When a surface Ti atom (bonded to 5 N, and to N of the adsorbate; 0.1 Å below the adsorbate-free surface's top heavy atom) beside intact adsorbed SiMe3(NMe2) on bare TiN(100) (coverage 0.86 per nm²) is calculated with RPBE ΔSCF on r2SCAN+rVV10 geometries (remark: its lab check passed, but had no case like this; its calibration, in a metal, may not carry over), the binding energy of the Ti 2p3/2 photoemission line (zero at the Fermi level, calibrated using one measured line) is 454.89 eV.